DFT results

DFT (r2SCAN) gives Hf4GeSb7 (Pm) an enthalpy of formation of -0.48 eV per atom.

r2SCAN+rVV10 gives AsBaISr (R3m) an enthalpy of formation of -1.73 eV per atom.

DFT (r2SCAN) gives CaF₇V (P2₁/m) an enthalpy of formation of -3.30 eV per atom.

DFT (r2SCAN) gives Ca₃ScSe₆Y₂ (C2/m) an enthalpy of formation of -2.11 eV per atom.

DFT (r2SCAN) gives Ga₂Sr (P6/mmm) an enthalpy of formation of -0.60 eV per atom.

r2SCAN+rVV10 gives AgAuCl₆Rb (P1) an enthalpy of formation of -0.90 eV per atom.

r2SCAN+rVV10 predicts that AlBa₂BiTe₅ (Cmc2₁) has an enthalpy of formation of -1.20 eV per atom.

DFT (r2SCAN) predicts that AlBO₄Sn (Pnma) has an enthalpy of formation of -2.54 eV per atom.